Calculated properties

Compound & Symmetry & Case & Theory & Remark & Result \\
\hline
B20 NiSi & P213 & V substituting for Si, 1 in 16 & r²SCAN+SOC & - & density of states within about 0.4 eV of the Fermi level 0.427 states/eV per atom \\
cubic Ga4InCuO8 & F-43m & point defect V_Ga^{0}, pure-element reservoirs, 28-atom supercell & LDA & doubtful: it includes the strain energy of another functional's geometry & defect formation energy 5.90 eV \\
rhombohedral IrSr4O6 & R-3c & point defect Mn_Ir, 1 of 4 replaced & PBEsol & - & substitution energy -2.88 eV \\
monoclinic GaAlTi3 & Cm & - & PET-OMat-S (machine-learned potential) & - & volume 16.4 Å³ per atom \\
tetragonal SnAg5Mg4 & P4/mmm & (110) facet, film thickness 4.8 Å & MVS & - & work function 3.94 eV \\
orthorhombic BiNa2Fr & Pmmn & (010) facet, film thickness 7.6 Å & PET-MAD-S 1.6 (machine-learned potential) & - & surface energy 0.24 J/m² \\
rhombohedral TaHf2Se6 & R-3 & - & SCAN+rVV10 & - & energy of formation -1.21 eV per atom \\
monoclinic Pt2IrRuLa8 & P2/m & - & r²SCAN & - & density of states within about 0.4 eV of the Fermi level 0.897 states/eV per atom \\
tetragonal CuAuCa2 & P4/mmm & - & r²SCAN+SOC & - & density of states within about 0.4 eV of the Fermi level 0.591 states/eV per atom \\
rhombohedral Hf7C3 & R-3m & point defect Ta_Hf (site 4 of 4), 1 of 28 replaced & r²SCAN & - & substitution energy 0.32 eV \\
tetragonal Sr4SbAs & P4/mmm & point defect Ba_Sr, 1 of 16 replaced & r²SCAN & - & substitution energy 0.00 eV \\
tetragonal CaSrTe4 & P4/nbm & (100) facet, film thickness 13.7 Å & sX-LDA & - & ionization potential 5.09 eV \\
YSc4 & I4/mmm & (110) surface, 4.7 Å film & HSE06 & - & calculated band gap 0.00 eV \\
monoclinic GaI2 (digallium tetraiodide) & C2 & (100) facet, film thickness 12.4 Å & HSE12s & - & electron affinity 3.61 eV \\
trirutile VTa2O6 & - & - & sX-LDA & not the ground state & calculated band gap 1.58 eV \\
K2NaYCl6 & R-3 & - & PBEsol & - & density 2.342 g/cm³; mean distance to the nearest neighbour 2.726 Å; lattice constant a 7.440 Å; lattice constant c 17.87 Å; mean distance from K to its 6 nearest neighbours 3.238 Å; mean distance from Na to its 6 nearest neighbours 2.770 Å \\
monoclinic MoGe2O6 & C2/c & (001) facet, film thickness 10.6 Å & PBEsol & - & calculated band gap 0.18 eV \\
rhombohedral AlRbSbH & R3m & point defect V_Sb^{0}, 32 atoms per supercell & r²SCAN+D3(BJ)-ATM & doubtful: the moment doesn't fit the electron count, so bands are partly filled on this k-mesh & net spin moment of the cell 0.556 μB; largest spin moment on one atom 0.017 μB \\
2H-niobium(IV) selenide & P6_3/mmc & point defect Pt_Nb, 1 of 8 replaced & PET-OMat-S (machine-learned potential) & doubtful: it includes the strain energy of another functional's geometry & substitution energy 2.05 eV \\
cubic Ir3Si7 & Im-3m & point defect V_Si^{0} (next to 4 Ir), 40 atoms per supercell & HSE06 & - & calculated widest gap near the Fermi level 0.291 eV; calculated gap between filled and empty levels 0.000 eV \\
orthorhombic AlGa2Sb3 & Pmm2 & point defect Ga_Sb^{0} (site 1 of 4), 24 atoms per supercell & r²SCAN & doubtful & net spin moment of the cell 0.443 μB; largest spin moment on one atom 0.059 μB \\
BaThP2O8 & C2/c & neutral O vacancy (site 1 of 4), 48-atom cell & r²SCAN & - & mean outward shift of the defect site's first shell of neighbours -0.209 Å; largest shift of a host atom 0.210 Å \\
monoclinic Hf2S2SeTe & Pm & point defect In_Hf (next to 2 S, 2 Se and 2 Te), 1 of 8 replaced & rev-vdW-DF2 & - & substitution energy 3.30 eV \\
orthorhombic PdRbCsSe2 & Imm2 & (100) facet, film thickness 15.3 Å & PBEsol & - & surface energy 0.66 J/m² \\